formula, symmetry, case, theory, remark, result
tetragonal BaMn2As2O, P4/mmm, 120° spin-spiral state, AM05, -, net moment 0.00 μB/atom
hexagonal MgAuSb, P63/mmc, -, v2-sregTM, -, density of states within about 0.2 eV of the Fermi level 0.244 states/eV per atom
WFe5, P-62m, -, DFT-LDA, doubtful, density of states within about 0.2 eV of the Fermi level 1.165 states/eV per atom
FeSi2C6P6, P-31m, -, r²SCAN+rVV10, -, volume 17.8 Å³/atom
monoclinic C16H10ZnN4S4, C2, -, DFT-LDA, -, mean electron mass 2.69 m_e
B19 MoRh, -, -, DFT-LDA, -, density of states within about 0.2 eV of the Fermi level 0.795 states/eV per atom; mean Fermi velocity 5.044 10⁵ m/s
Ge3Si2C, P3m1, -2% biaxial strain in the (10-10) plane, DFT (PBEsol), -, volume 17.6 Å³/atom
trigonal Sn2WMoS8, P3m1, -0.5% uniaxial deformation along [1-100], r²SCAN0, "doubtful: the step to a band edge, which was taken from another method's bands, may not hold here", calculated band gap 1.10 eV
rhombohedral VS2H, R3m, +3% uniaxial deformation along [1-100], rVV10, doubtful, mean electron mass 1.23 m_e
tetragonal CsMg4SbP2, P4/mmm, -, MACE-MPA-0+D3(BJ) (machine-learned potential), without LO-TO splitting, top optical phonon 320 cm-1
cubic CsMnC3N3, Fm-3m, -1.5% uniaxial deformation along [111], HSE06 hybrid DFT, -, largest spin moment on one atom 1.800 μB
monoclinic SnC2O4, C2/c, under biaxial strain of -1% in the (001) plane, rev-vdW-DF2, -, "energy relative to the unstrained cell 0.596 meV/atom; mean in-plane stress, positive in tension -0.472 GPa"